Computed values

Compound & Space group & Theory & Result \\
\hline
VRu3Si2 & P4/mmm & r2SCAN+SOC & orbital moment per V atom (M ∥ c) 0.006 μ_B; orbital moment μ_L of V for spins parallel to the a axis -0.011 μ_B \\
Y2Cu2Te & P-6m2 & r2SCAN & formation energy per atom -0.78 eV atom⁻¹ \\
Tl2Ce2PaS6 & C2/m & r2SCAN+rVV10 & avg. Bader vol. (Tl) 32.5 Å3; avg. Bader vol. (Ce) 20.7 Å3; avg. Bader vol. (Pa) 20.3 Å3; avg. Bader vol. (S) 32.4 Å3 \\
TiNbInC & P-6m2 & r2SCAN & shear modulus μ 102 GPa; Young's modulus of elasticity 251 GPa; Poisson coefficient 0.23; volumetric mass density 7.26 g/cm^3; bulk modulus (K) 157 GPa; elastic anisotropy index Aᵁ 0.01 \\